G0W0 with the Wannier-Mott model (from r2SCAN) predicts that TlDyS2 (R-3m) (remark: with the binding by the Wannier-Mott model) has an energy of the lowest direct exciton by G0W0 and the Bethe-Salpeter equation of 3.65 eV.

G0W0 with the Wannier-Mott model (from r2SCAN) gives InTeS (P21/c, no. 14) an energy of the lowest direct exciton by G0W0 and the Bethe-Salpeter equation of 1.18 eV.

G0W0 with the Bethe-Salpeter equation (from r2SCAN) predicts that Li3SbO4 (P2/c, no. 13) has an energy of the lowest direct exciton by G0W0 and the Bethe-Salpeter equation of 5.56 eV and a binding energy of the lowest singlet exciton on G0W0's levels of 0.77 eV.

G0W0 with the Bethe-Salpeter equation (from r2SCAN) predicts that Hf3ZrO8 (hafnium zirconium oxide) (P1, no. 1) has an energy of the lowest direct exciton by G0W0 and the Bethe-Salpeter equation of 5.76 eV and a calculated binding energy of the exciton that the optical gap counts of 0.76 eV.

G0W0 with the Bethe-Salpeter equation (from r2SCAN) gives C13H9N5Cl2 (P-1) an energy of the lowest direct exciton by G0W0 and the Bethe-Salpeter equation of 4.31 eV, a calculated binding energy of the exciton that the optical gap counts of 1.31 eV and a binding energy of the lowest singlet exciton on G0W0's levels of 1.31 eV.

G0W0 with the Wannier-Mott model (from r2SCAN) gives MgZn2Te3 (Cc) an energy of the lowest direct exciton by G0W0 and the Bethe-Salpeter equation of 2.86 eV.

G0W0 with the Bethe-Salpeter equation (from r2SCAN) predicts that Mg4TiN4 (magnesium titanium nitride) (P-1, no. 2) has an energy of the lowest direct exciton by G0W0 and the Bethe-Salpeter equation of 2.96 eV and a calculated binding energy of the exciton that the optical gap counts of 0.21 eV.

G0W0 with the Bethe-Salpeter equation (from r2SCAN) gives Sc2Ti2O7 (C2/m) an energy of the lowest direct exciton by G0W0 and the Bethe-Salpeter equation of 4.76 eV and a calculated binding energy of the exciton that the optical gap counts of 1.32 eV.

G0W0 with the Wannier-Mott model (from r2SCAN) gives LaMoN3 (lanthanum molybdenum nitride) (R3c, no. 161) (remark: with the binding by the Wannier-Mott model) an energy of the lowest direct exciton by G0W0 and the Bethe-Salpeter equation of 2.22 eV.

G0W0 with the Bethe-Salpeter equation (from r2SCAN) gives Sr2TeF2 (I4/mmm, no. 139) an energy of the lowest direct exciton by G0W0 and the Bethe-Salpeter equation of 4.15 eV and a calculated binding energy of the exciton that the optical gap counts of 0.40 eV.